Computed values

1. ordered ZnS₀.₅Se₀.₅ in Cm, (010)-oriented surface, 3.9 Å film: PET-OMAD-S (machine-learned potential) specific surface energy 0.4 J/m2
2. 2H-PbI2 in P-3m1, sheet, 2 layers: PBE0@PBE E_vac − E_VBM 7.2 eV
3. Ni3CuSn2 in P-6m2, (11-20) surface, 8.6 Å film: r2SCAN meta-GGA electronic DOS in a window of about ±0.2 eV centered on the Fermi energy 0.572 states/eV per atom
4. ordered Zr₀.₅Ti₀.₅Si in Pmn2₁: rev-vdW-DF2 (remark: doubtful: it includes the strain energy of another functional's geometry) formation energy -0.8 eV per atom